Q: What does LDA give for SrCaTa2O6 in No. 121 (+1.5% isotropic strain within the (110) plane)?
A: The density of states within about 0.2 eV of the Fermi level is 0.260 states/eV per atom.

Q: What does r²SCAN give for Hf3Zr3N4O6 in No. 8 (uniaxial strain ε = +2% along [010])?
A: The mean electron effective mass is 1.00 m_e.

Q: What does GGA-PBEsol give for MgCu6O7 in No. 12?
A: The net magnetic moment is 0.08 μB/atom.

Q: What does AM05 give for cobalt metal (Co) in No. 139?
A: The calculated band gap is 0.00 eV.
In experiments on Co (phase not stated), the band gap is 0 eV (a metal, no gap).